{"formula": "Mg-Pt-Pd compound MgPtPd2", "sg": "P4/mmm, no. 123", "case": "-2% biaxial strain in the (001) plane", "xc": "DFT-HSE06", "remark": "without LO-TO splitting", "maximum zone-center phonon frequency (no LO-TO splitting) [cm-1]": 264}
{"formula": "ordered Ta0.25Nb0.75", "sg": "P2/m, no. 10", "xc": "optB88-vdW", "remark": "without LO-TO splitting", "maximum zone-center phonon frequency (no LO-TO splitting) [cm-1]": 200}